Computed values

With DFT (PBEsol), we obtain for substitutional iridium in hcp Fe (P6_3/mmc) (1-in-36 replacement) (remark: doubtful) a lattice constant a of 2.441 Å, a lattice constant c of 3.870 Å, a mean distance from the doped site to its 12 nearest neighbours of 2.458 Å and a change in volume per atom of 1.737 %.
Calculations on the CrW (110) surface (Pm-3m) (8.5 Å thick) with DFT (PBEsol) yield a calculated band gap of 0.00 eV.
With DFT (PBEsol), we obtain for the (100) surface of CaZn3Ga (I4mm) (4.2 Å film) a surface energy of 1.04 J/m².
Calculations on the AgInSr (10-10) surface (P-62m) (6.7 Å thick) with DFT (PBEsol) yield a surface energy of 0.76 J/m².
With r2SCAN meta-GGA, we obtain for Hf6Ga2N (Fm-3m) a density of states within about 0.4 eV of the Fermi level of 0.714 states/eV per atom.
Calculations on KIrF6 (R-3m) with HSE06 hybrid DFT yield a net magnetic moment of 0.25 μB per atom.
With HSE06 hybrid DFT, we obtain for silver incorporated on the gallium sublattice in zinc-blende GaSb (6.25% Ag-doped) a calculated widest gap near the Fermi level of 0.488 eV and a calculated gap between filled and empty levels of 0.000 eV. In experiments on undoped GaSb (F-43m), the band gap is 0.73 eV (298 K).
With r2SCAN meta-GGA, we obtain for the AuNiPd2 (11-20) surface (R-3m) (9.6 Å thick) a surface energy of 1.62 J/m².
With PET-MAD-S 1.6 (machine-learned potential), we obtain for the Cs2HPbSb (010) surface (P2_1/m) (13.9 Å thick) a surface energy of 0.33 J/m².
With HSE06 hybrid DFT, we obtain for a neutral Mn vacancy in HfMnInS3 (Cmcm) (36-atom cell, from the pure elements) (remark: not the ground state; doubtful: it includes the strain energy of another functional's geometry) a formation energy of -0.05 eV.
With PET-OMat-S (machine-learned potential), we obtain for Mn4Se8TiZr (P-1) a transverse speed of sound in a polycrystal of 2.283 km/s and an elastic Debye temperature of 271.6 K.
With GAM, we obtain for GeIrPr (Pnma) a net magnetic moment of 0.79 μB per atom.